First-principles data

At the r2SCAN with independent particles and G0W0's gap level, Ge2SeTe (space group R3m, No. 160) shows an independent-particle electronic dielectric constant of 18.65, a variation of the optical absorption onset with polarisation of 0.00 eV and a maximum theoretical power conversion efficiency (PCE) of a solar absorber layer 500 nm thick of 11.2 %.

According to r2SCAN+rVV10, In5RhTh (space group P4/mmm, No. 123) has a magnetic moment of 0.0 μB/atom.

According to r²SCAN, K2Ti(BO3)2 (space group R-3m) has a r2SCAN high-frequency relative permittivity of 3.48.

At the a calculation of effective masses (r2SCAN on HSE06's structure, without spin-orbit coupling) level, Ca2O4Ti (space group I4/mmm, No. 139) shows a r2SCAN-calculated average mh* of 1.45 m₀, an electron density-of-states effective mass of 1.87 m₀, a m*e along the lightest axis of 0.43 m₀, a splitting between the lowest and next conduction bands at the conduction band minimum of 0.87 eV, a density of states effective mass of holes mdh of 3.07 m₀ and a lowest hole effective mass in any crystal direction of 0.86 m₀.

According to PBEsol, F6Hg2Sn (space group P-1, No. 2) has a mass density of 6.95 g/cm^3.

At the PBEsol level, Cd2Mg6Rh (space group P-62m, No. 189) shows a mass density of 4.42 g/cm^3 and a total density of states (TDOS) at EF of 0.36 per eV per atom.

According to r²SCAN, Li3PtSi (space group P63/mmc) has a mass density of 5.36 g/cm^3, a decomposition energy (negative if stable) of -28 meV per atom and a total density of states (TDOS) at EF of 0.20 per eV per atom.

At the r²SCAN level, B6Na5O12Rb (space group C2, No. 5) shows a mass density of 2.67 g/cm^3, a decomposition energy (negative if stable) of 28 meV per atom and a crystal binding energy relative to isolated atoms of 5.63 eV atom⁻¹.

At the PBEsol level, AuCdSb (space group F-43m, No. 216) shows a volume of 23 Å3/atom.

According to r²SCAN, FeSbTe (space group P21/c, No. 14) has a largest atomic magnetic moment of 1.51 Bohr magnetons, a saturation magnetisation μ_0M_s of 0.00 T, an absolute DOS spin polarization at EF of 0.0 % and a ferromagnetic stabilization energy relative to the lowest competing magnetic order of -108 meV per magnetic atom.

At the HSE06 level, AsGeTe3 (space group R-3, No. 148) shows a calculated electronic band gap of 0.7 eV.

At the r2SCAN+rVV10 level, Cl4NbO2W (space group P-1, No. 2) shows an ωp,max/ωp,mid of 4.0.

According to r2SCAN+rVV10, yttrium monoiodide (YI) (space group R-3m, No. 166) (remark: the magnetic order is undecided) has a largest atomic magnetic moment of 0.32 Bohr magnetons, a saturation magnetisation μ_0M_s of 0.14 T, an absolute DOS spin polarization at EF of 74 % and a ferromagnetic stabilization energy relative to the lowest competing magnetic order of 2 meV per magnetic atom.

At the PBEsol level, H6MgNa2Pd (space group Fm-3m, No. 225) shows a formation energy of -0.2 eV atom⁻¹.

According to r²SCAN, Ni2P3S (space group Pm) has a volume of 14 Å3/atom.

At the phonons alone in PBEsol, at 300 K level, TiP-type HfAs (space group P63/mmc) shows an electronic mean free path ℓ at T = 300 K of 10.0 nm.

According to HSE06, SrIn2P2 (space group R-3m) has a calculated direct band gap of 0.85 eV.

At the HSE06 level, Cs2F6KSc (space group Fm-3m, No. 225) shows a calculated electronic band gap of 9.2 eV.

According to r2SCAN+rVV10, Gd2I4S2Sn (space group P-3m1, No. 164) has a magnetic moment of 0.0 μB/atom.

At the r2SCAN+rVV10 level, Nb2SnSb3 (space group Cm) shows a magnetic moment of 0.0 μB/atom.

At the HSE06 level, CuKPtS3 (space group Cmcm, No. 63) shows a calculated electronic band gap of 0.0 eV.

At the r2SCAN+rVV10 level, CuLiTe2 (space group Pmm2, No. 25) shows a current spin polarization (I_maj − I_min)/(I_maj + I_min) of 0.0 %, a square root of the Fermi-surface average of v_F² of 7.28 10⁵ m/s, a smallest principal value of the plasma frequency tensor of 1.49 eV, a resistivity–MFP product of 17.6 10⁻¹⁶ Ω m², a resistivity–mean free path product along the most favorable axis of 8.5 10⁻¹⁶ Ω m² and a resistivity times electron mean free path along the axis where the product is largest of 79.2 10⁻¹⁶ Ω m².

At the r²SCAN level, Ag3Nb4O12Rb (space group Pm, No. 6) shows a mass density of 6.35 g/cm^3, a decomposition energy (negative if stable) of 38 meV per atom and a crystal binding energy relative to isolated atoms of 5.68 eV atom⁻¹.

According to rev-vdW-DF2, monoclinic InSe (space group C2/m) has a formation energy of -0.5 eV atom⁻¹. When InSe (phase not stated) is measured, the formation enthalpy is -28 kcal/mol, or -0.607 eV/atom (298 K).